Computed values

C₂₁H₁₉P [P1]
functional: r2SCAN+rVV10
ratio of bulk to shear moduli (K/G): 2.08
longitudinal acoustic velocity: 3.83 km/s
shear wave velocity: 2.07 km/s
average sound velocity: 2.31 km/s
θD: 327 K
κph,min: 1.0 W/m-K

SnZn₂ [Cmcm]
functional: DFT-r2SCAN
remark: metallic, and in good metals electrons carry most of the heat
ratio of bulk to shear moduli (K/G): 2.99
longitudinal acoustic velocity: 3.64 km/s
shear wave velocity: 1.75 km/s
average sound velocity: 1.97 km/s
θD: 221 K
κph,min: 0.56 W/m-K